Simulation summary

LaCuGa (space group P63/mmc) | r²SCAN (remark: doubtful: it relaxed to a cell whose proportions differ from the given one's by over 8%) | bulk modulus: 69 GPa
HfW3N2 (space group P4mm) | PBEsol | bulk modulus: 323 GPa
Se (space group Pm-3m) | PET-MAD-S 1.6 (machine-learned potential) | bulk modulus: 73 GPa [measured: Se (P3121): bulk modulus = 8.3 GPa (298 K)]
YPtP (space group P-6m2) | vdW-DF2 | bulk modulus: 105 GPa
Pb2MnZnO2SeS (space group P3m1) | MACE-MPA-0 (machine-learned potential) | bulk modulus: 40 GPa
Pd6AuCu2Sn3 (space group Pmmm) | SevenNet-0 (machine-learned potential) | bulk modulus: 132 GPa
PtCoGeSi (space group P4mm) | HSE06 (remark: doubtful: a missing or small moment may come from starting with too little spin, or none) | bulk modulus: 190 GPa
Mg4Pt2PdCu (space group R-3m) | PBEsol | bulk modulus: 110 GPa
Zr6CO2 (space group P-31m) | PBEsol | bulk modulus: 171 GPa
Rb3NaAu2Sb2 (space group Pm) | PBEsol | bulk modulus: 18 GPa
Zr2Ti2BiSb (space group I4mm) | SevenNet-0 (machine-learned potential) | bulk modulus: 112 GPa
TiTa (space group Pmmn) | HSE06 | bulk modulus: 159 GPa
BaPb2Te2Se (space group Immm) | r²SCAN | bulk modulus: 40 GPa
TaW2Pt (space group Fm-3m) | EAM (force field) | bulk modulus: 248 GPa
A15 Cr3Ru | PET-OMat-S (machine-learned potential) | bulk modulus: 232 GPa
TaF3Br (space group C2/m) | r2SCAN+D3(BJ) | bulk modulus: 17 GPa
Sr3Mg2Ag2As4 (space group P-3m1) | PBEsol | bulk modulus: 54 GPa
FrAg2CuTe2 (space group C2/m), at the lattice parameters of FrAg2CuSe2 | r²SCAN | bulk modulus: 22 GPa
Ir7In (space group Fm-3m) | r²SCAN | bulk modulus: 327 GPa
NiIr3Ga4 (space group Im-3m) | PET-OMat-S (machine-learned potential) | bulk modulus: 194 GPa
Ca5PdAu4 (space group P4/mmm) | PET-OMAD-S (machine-learned potential) | bulk modulus: 56 GPa
BaCa3Ni6Cu2 (space group R3m) | MACE-MPA-0 (machine-learned potential) | bulk modulus: 73 GPa
Ba6IrO (space group P-31m) | r²SCAN | bulk modulus: 12 GPa
Cd3Hg3Se5Te (space group C2/m) | MACE-MPA-0 (machine-learned potential) | bulk modulus: 41 GPa